Computed values

With DFT-PBEsol, we obtain for Sc3NiCu2 (Cmmm) (+1.5% isotropic strain within the (001) plane) an electronic DOS in a window of about ±0.2 eV centered on the Fermi energy of 0.707 states/eV per atom, a strain energy of 3.202 meV atom⁻¹ and an average in-plane stress (tensile positive) of 2.071 GPa.
With DFT-HSE06, we obtain for Ni5PTe2 (I4/mmm) (same cell size and shape as Ni5AsTe2) an electronic DOS in a window of about ±0.2 eV centered on the Fermi energy of 0.412 states/eV per atom.
Calculations on TiPd2Cu (I4/mmm) (on the lattice of HfPd2Cu) with HISS+SOC yield an electronic DOS in a window of about ±0.2 eV centered on the Fermi energy of 0.420 states/eV per atom and a ⟨vF⟩ of 4.822 10⁵ m/s.
With WC, we obtain for BaLiCuSi (R3m) an electronic DOS in a window of about ±0.2 eV centered on the Fermi energy of 0.385 states/eV per atom and a ⟨vF⟩ of 4.647 10⁵ m/s.
With DFT-r2SCAN, we obtain for TiNbRu3Ga (Amm2) (+1.5% uniaxial strain along [001]) an electronic DOS in a window of about ±0.2 eV centered on the Fermi energy of 0.169 states/eV per atom, a strain energy of 2.751 meV atom⁻¹ and a longitudinal stress in uniaxial tension (+) or compression (−) of 4.067 GPa.
With r2SCAN+SOC, we obtain for ZrHfNbN3 (P3m1) (-0.75% isotropic strain within the (0001) plane) an electronic DOS in a window of about ±0.2 eV centered on the Fermi energy of 0.333 states/eV per atom, a strain energy of 1.900 meV atom⁻¹ and an average in-plane stress (tensile positive) of -3.484 GPa.
Calculations on SrZn2AlGe (I4mm) with DFT-HSE06 yield an electronic DOS in a window of about ±0.2 eV centered on the Fermi energy of 0.194 states/eV per atom, an arithmetic mean of the Voigt and Reuss shear moduli of 47.38 GPa, an E_VRH of 111.4 GPa, an elastic tensor component C11 of 111.1 GPa, an elastic tensor component C12 of 24.02 GPa and an elastic tensor component C13 of 29.41 GPa.
Calculations on TiRh5 (Cmmm) (at 15 GPa) with HISS yield an electronic DOS in a window of about ±0.2 eV centered on the Fermi energy of 0.551 states/eV per atom.